{"compound": "monoclinic Sr2HgO2Cl2", "space_group": "C2/m", "method": "DSH", "computed band gap Eg [eV]": 6.6}
{"compound": "Ta2Mo2CN", "space_group": "Imm2", "method": "DFT-HSE06", "computed band gap Eg [eV]": 0.0}
{"compound": "monoclinic In3AlP2As2", "space_group": "C2", "method": "HSEsol+SOC", "computed band gap Eg [eV]": 1.5}
{"compound": "trigonal SnHgS2", "space_group": "P3m1", "system": "uniaxially strained by +1.5% along [11-20], zero transverse strain", "method": "DFT-HSE06", "remark": "doubtful: two programs disagree under PBEsol", "computed band gap Eg [eV]": 0.5}